Computed values

formula & space group & theory & result \\
\hline
cadmium cobalt fluoride (CdCo$_2$F$_6$) & P-31m, #162 & r2SCAN+U & √⟨u²⟩ per Cartesian component for Cd at 298 K 0.087 angstrom; √⟨u²⟩ per Cartesian component for Co at 298 K 0.091 angstrom; √⟨u²⟩ per Cartesian component for F at 298 K 0.114 angstrom \\
Fr2CaH4 & I4/mmm & r²SCAN & √⟨u²⟩ per Cartesian component for Fr at 298 K 0.155 angstrom; √⟨u²⟩ per Cartesian component for Ca at 298 K 0.124 angstrom; √⟨u²⟩ per Cartesian component for H at 298 K 0.203 angstrom \\
Sm$_2$OSeF$_2$ & P6$_3$/m, #176 & r²SCAN & √⟨u²⟩ per Cartesian component for Sm at 298 K 0.069 angstrom; √⟨u²⟩ per Cartesian component for O at 298 K 0.076 angstrom; √⟨u²⟩ per Cartesian component for Se at 298 K 0.080 angstrom; √⟨u²⟩ per Cartesian component for F at 298 K 0.089 angstrom \\
AgZn2GaO4 & I-42m & r²SCAN & √⟨u²⟩ per Cartesian component for Ag at 298 K 0.139 angstrom; √⟨u²⟩ per Cartesian component for Zn at 298 K 0.095 angstrom; √⟨u²⟩ per Cartesian component for Ga at 298 K 0.083 angstrom; √⟨u²⟩ per Cartesian component for O at 298 K 0.096 angstrom \\
EuZrS3 & Pnma & r²SCAN & √⟨u²⟩ per Cartesian component for Eu at 298 K 0.110 angstrom; √⟨u²⟩ per Cartesian component for Zr at 298 K 0.085 angstrom; √⟨u²⟩ per Cartesian component for S at 298 K 0.098 angstrom \\
In$_3$O$_3$N & R-3m, #166 & r²SCAN & √⟨u²⟩ per Cartesian component for In at 298 K 0.069 angstrom; √⟨u²⟩ per Cartesian component for O at 298 K 0.078 angstrom; √⟨u²⟩ per Cartesian component for N at 298 K 0.072 angstrom \\
strontium magnesium arsenide (Sr$_2$MgAs$_2$) & Cmc2$_1$, #36 & r2SCAN+rVV10 & √⟨u²⟩ per Cartesian component for Sr at 298 K 0.105 angstrom; √⟨u²⟩ per Cartesian component for Mg at 298 K 0.103 angstrom; √⟨u²⟩ per Cartesian component for As at 298 K 0.096 angstrom \\
HfHg$_3$Se$_2$Cl$_6$ & P2$_1$/c, #14 & r2SCAN+rVV10 & √⟨u²⟩ per Cartesian component for Hg at 298 K 0.166 angstrom; √⟨u²⟩ per Cartesian component for Hf at 298 K 0.122 angstrom; √⟨u²⟩ per Cartesian component for Se at 298 K 0.145 angstrom; √⟨u²⟩ per Cartesian component for Cl at 298 K 0.167 angstrom \\
KInP$_2$O$_7$ (potassium indium diphosphate) & P2$_1$/c, #14 & r²SCAN & √⟨u²⟩ per Cartesian component for K at 298 K 0.152 angstrom; √⟨u²⟩ per Cartesian component for In at 298 K 0.080 angstrom; √⟨u²⟩ per Cartesian component for P at 298 K 0.086 angstrom; √⟨u²⟩ per Cartesian component for O at 298 K 0.124 angstrom \\
LaAs2P3 & P21/m & r²SCAN & √⟨u²⟩ per Cartesian component for La at 298 K 0.106 angstrom; √⟨u²⟩ per Cartesian component for As at 298 K 0.116 angstrom; √⟨u²⟩ per Cartesian component for P at 298 K 0.096 angstrom \\
YAuGe & P63mc & r²SCAN & √⟨u²⟩ per Cartesian component for Y at 298 K 0.092 angstrom; √⟨u²⟩ per Cartesian component for Au at 298 K 0.109 angstrom; √⟨u²⟩ per Cartesian component for Ge at 298 K 0.088 angstrom \\
AlSiS$_3$ & P-31m, #162 & r2SCAN+rVV10 & √⟨u²⟩ per Cartesian component for Al at 298 K 0.099 angstrom; √⟨u²⟩ per Cartesian component for Si at 298 K 0.088 angstrom; √⟨u²⟩ per Cartesian component for S at 298 K 0.093 angstrom \\
cobalt aluminum oxide (CoAlO$_3$) & R-3, #148 & r2SCAN+U & √⟨u²⟩ per Cartesian component for Co at 298 K 0.044 angstrom; √⟨u²⟩ per Cartesian component for Al at 298 K 0.053 angstrom; √⟨u²⟩ per Cartesian component for O at 298 K 0.057 angstrom \\
C6H15BrN3NaO3 & P31c & r2SCAN+rVV10 & √⟨u²⟩ per Cartesian component for Na at 298 K 0.136 angstrom; √⟨u²⟩ per Cartesian component for C at 298 K 0.123 angstrom; √⟨u²⟩ per Cartesian component for O at 298 K 0.135 angstrom; √⟨u²⟩ per Cartesian component for N at 298 K 0.144 angstrom; √⟨u²⟩ per Cartesian component for H at 298 K 0.196 angstrom; √⟨u²⟩ per Cartesian component for Br at 298 K 0.141 angstrom \\
mercury iridium sulfide (HgIr$_2$S$_4$) & Fd-3m, #227 & r²SCAN & √⟨u²⟩ per Cartesian component for Hg at 298 K 0.105 angstrom; √⟨u²⟩ per Cartesian component for Ir at 298 K 0.060 angstrom; √⟨u²⟩ per Cartesian component for S at 298 K 0.071 angstrom \\
hafnium oxide (Hf$_6$O) & R-3, #148 & r²SCAN & √⟨u²⟩ per Cartesian component for Hf at 298 K 0.064 angstrom; √⟨u²⟩ per Cartesian component for O at 298 K 0.070 angstrom \\